Compound  Space group  System  Functional  Work function φ [eV]
monoclinic ZnNiRh4  #12  (100) facet, 13.0 Å film  r²SCAN+rVV10  5.1
rhombohedral V2TiC2  #166  (11-20) facet, 8.8 Å film  r²SCAN+D3(BJ)  3.5
tetragonal Ru2MoTi3  #123  (101) facet, 11.6 Å film  BLYP  3.0
tetragonal Ni2CaSiAs  #107  (100) facet, 6.0 Å film  HSE06  3.9
Mg2Ag2In  -  (100) film, about 8 Å thick (on the ordered crystal's own axes), with Au for the outermost Ag  HSE06  3.9
rhombohedral GaTi2C  #166  (11-20) facet, 9.1 Å film  MS1  3.3
rhombohedral Mo2WV2  #166  (0001) facet, 17.7 Å film  HSE06  3.9
monoclinic V2Hf2C3  #12  (001) facet, 5.0 Å film  PBEsol  4.0